Computed values

compound & system & functional & remark & result \\
\hline
perovskite-structured CaZrO3 & coherently strained (001) film, biaxial ε∥ = +2%, P21/m symmetry, referred to pseudocubic axes with b ≥ a & GGA-PBEsol & not checked against measurements & lattice constant a 4.071 Å; lattice constant b 4.071 Å; lattice constant c 3.945 Å; volume per formula unit 65.33 Å³; mean bond angle at the anions that join octahedra 145.6 degrees; largest deviation of a cell angle from 90° 2.0 degrees \\
tetragonal perovskite barium titanate & P dopant on a Ba site & DD-RSH-CAM & the perfect host is probably unstable at 0 K; this charge state isn't settled & distance from the P atom to its nearest neighbour, O (charge +3) 1.44 Å; displacement of the P atom from the lattice site (charge +3) 1.27 Å; distance from the P atom to its nearest neighbour, O (charge +1) 1.64 Å; displacement of the P atom from the lattice site (charge +1) 1.16 Å \\
MoF6 adsorbate on the (110) face of chlorinated rutile TiO2, 2.6 terminal Cl/nm² and 2.6 bridging Cl/nm² & molecularly adsorbed at 0.87 per nm² & r2SCAN+rVV10 & not checked against measurements; depends on the slab's thickness & adsorption energy (negative if bound) -0.86 eV \\
Si (silicon) & substitutional As dopant paired with a substitutional Ga dopant, charge 0, atom: Si with 3 Si at 2.35 to 2.36 Å and 1 As at 2.40 Å, 2.4 Å from the defect & HSE06 ΔSCF on r2SCAN geometries & such values missed their lab check; one k-point can split like atoms by about 0.3 eV; the frozen core may make Si's shifts 10 to 20% too large & core-level Si 2p binding-energy shift (relative to the perfect crystal) 0.46 eV \\
single Ru adatom on Cu(100) with 0.25 ML Zr substituted into the top layer & - & r2SCAN+rVV10 & this method missed its lab check on metal adatoms; a lower site may have been missed; the added element's arrangement is assumed; one such structure, met by chance & adsorption energy from the free atom, once it has entered or rearranged the surface -6.290 eV \\
adsorbed CHCOH on Ru(10-15) & - & rev-vdW-DF2 & - & shortest bond from adsorbate C to surface Ru 2.13 Å; shortest bond from adsorbate H to surface Ru 1.93 Å; C-H bond length within the adsorbate 1.18 Å; C-C bond length within the adsorbate 1.44 Å; C-O bond length within the adsorbate 1.37 Å; O-H bond length within the adsorbate 0.97 Å \\
low quartz (silica) & P dopant on a Si site paired with a vacant Si site, in the q = -3 charge state & r²SCAN & - & Bader charge of O (one atom 4.7 Å from the defect's centre, the higher in value of 2 sorts there) -1.55 e; Bader charge of O (one atom 4.9 Å from the defect's centre) -1.59 e; Bader charge of O (one atom 5.0 Å from the defect's centre) -1.59 e; Bader charge of O (one atom 5.4 Å from the defect's centre) -1.59 e; Bader charge of Si (one atom 5.9 Å from the defect's centre) 3.18 e; Bader charge of O (one atom 6.0 Å from the defect's centre) -1.60 e \\
crystalline Si3Ge (P-4m2) with 3.8×10²⁰ cm⁻³ of Al impurities at 1.04% Si-site occupancy & ordered alloy, periodic array of neutral dopants, site beside 2 Si and 2 Ge, at the undoped r2SCAN lattice, site symmetry mm2, no spin-orbit coupling & r²SCAN & not checked against measurements; another form is close in energy, and other methods may prefer it & dopant scattering potential for holes (rms matrix element times cell volume, between states 0.49 Å⁻¹ apart and 0.25 eV from the band edge) 53 eV Å³ \\
gas-phase dissociative electron attachment e⁻ + W(tBu)F5 → WF5 + tBu⁻ & - & B2GP-PLYP-D3(BJ)//ωB97X-D3(BJ) & not checked against measurements & thermochemical threshold energy at 0 K 2.02 eV \\
gas-phase dissociative electron attachment e⁻ + SiPhCl3 → SiCl3⁻ + Ph & - & PBE0-D3(BJ)//ωB97X-D3(BJ) & not checked against measurements & thermochemical threshold energy at 0 K 1.42 eV \\
w-GaN with 6.25% O on the anion sublattice and 2.08% compensating vacancies on the cation sublattice & unstressed, Ga47N45O3 simulation cell, polarization switching of 48 f.u. along the lowest unconstrained path identified & GGA-PBEsol & not checked against measurements & switching barrier 104.7 meV per formula unit \\
OH-terminated amorphous HfO2 (6.7 OH nm⁻²) & reaction [C2H5O]* + HfCl4 → Cl* + [C2H5O]HfCl3 at a full inhibitor layer of ethanol (bound by EtOH + OH* → C2H5O* + H2O; 5.9 per nm²), less one molecule per cell,, 1.19 nm² supercell, gas pressure 10 Pa & transition-state theory on r2SCAN+rVV10 & not checked against measurements; from a constrained structure, not a true saddle; in the adsorbed product the ligand only bridges to the surface; one patch of a glass that a learned potential made; the separated products may be too high; the top may be a constrained point on the way into the layer; with estimated vibrations & log10 of the net rate per site in s⁻¹, ignoring competing reactions (150 °C) 3.5; log10 of the net rate per site in s⁻¹, ignoring competing reactions (250 °C) 2.8; log10 of the net rate per site in s⁻¹, ignoring competing reactions (350 °C) 2.3 \\
Ge(100)-p(2×2) (clean, buckled dimers) & surface Ge atom (bonded to 3 Ge, and to C of the adsorbate; 0.4 Å below the adsorbate-free surface's top heavy atom) beside reacted AlMe2Cl (split into CH3AlCl (on Ge) and CH3 (on Ge)), adsorbate coverage of 0.78 per nm² & r2SCAN+rVV10 & other products may be lower & shortest bond length Ge-Ge 2.46 Å; longest bond length Ge-Ge 2.51 Å; bond length Ge-C (to the adsorbate) 1.96 Å \\
C2H4 neutral loss (Ru(C2H4)(CO)⁻ → Ru(CO)⁻, gas phase) & - & ωB97M-V//ωB97X-D3(BJ) & not checked against measurements & dissociation energy at 0 K 1.49 eV \\
HfO2 on Ga-terminated GaAs(001) & mean line of the regular Hf atoms inside the amorphous HfO2 in a stack & HSE06 ΔSCF & one small model of the interface & difference of the Hf 4f binding energy from that of gaseous HfF4 (the solid's counted from the valence band maximum of GaAs, and the gas's from the vacuum level) -9.43 eV \\
N on O's site in amorphous InGaZnO4 & at an O site originally bonded to Zn at 1.96 Å, In at 2.03 Å, In at 2.08 Å, Fermi level at the conduction band minimum, against ½N2 and ½O2 & r²SCAN & a learned potential made the glass; not checked against measurements, and a related check on crystals missed; a single hole may be bound too weakly; one site in one model & formation energy (charge 0) 4.32 eV \\